Computed values

1. orthorhombic strontium bismuth tantalum oxide (space group Cmc21, no. 36), Pt atom occupying a Sr lattice site (PtSr): hybrid DFT (HSE06) (remark: this charge state isn't settled) nearest-neighbor Pt-O distance (charge state +4) 1.97 Å, off-center displacement of Pt (charge state +4) 1.01 Å
2. alpha-tellurium(IV) oxide, Pt atom occupying a Te lattice site (PtTe): DFT (r2SCAN) (remark: this charge state isn't settled) nearest-neighbor Pt-O distance (charge state -1) 1.97 Å, off-center displacement of Pt (charge state -1) 0.46 Å, nearest-neighbor Pt-O distance (charge state -2) 2.04 Å, off-center displacement of Pt (charge state -2) 0.62 Å, nearest-neighbor Pt-O distance (charge state -4) 2.07 Å, off-center displacement of Pt (charge state -4) 0.29 Å
3. B-niobia (space group C2/c, no. 15), Pt atom occupying a Nb lattice site (PtNb): DD-RSH-CAM nearest-neighbor Pt-O distance (charge state -2) 1.96 Å, off-center displacement of Pt (charge state -2) 0.21 Å, nearest-neighbor Pt-O distance (charge state -3) 1.97 Å, off-center displacement of Pt (charge state -3) 0.25 Å